With r²SCAN, we obtain for ScNb2Mn3 in P4/mmm, #123 (at 8 GPa) (remark: doubtful: the cells may be in different spin or electronic states, so their differences needn't come from the stated change) a lowest zone-centre optic mode frequency (negative when imaginary) of 91.87 cm^-1. Calculations on SrNiSeO6 in P312, #149 (at 4 GPa) with SG4 yield a lowest zone-centre optic mode frequency (negative when imaginary) of 134.3 cm^-1.